Simulation summary

CrCl2 [I4/mmm]
functional: GGA-PBE
enthalpy of formation: -0.94 eV atom⁻¹
measured: CrCl2 (Pnnm): formation enthalpy = -395 kJ/mol, or -1.36 eV/atom (298 K)

trigonal K3(BH4)H2 [P3m1]
functional: GGA-PBE
enthalpy of formation: -0.30 eV atom⁻¹

hexagonal Lu6FePb2 [P-62m]
functional: r²SCAN
enthalpy of formation: -0.33 eV atom⁻¹

orthorhombic Ba2CuF6 [Cmce]
functional: r²SCAN
enthalpy of formation: -3.43 eV atom⁻¹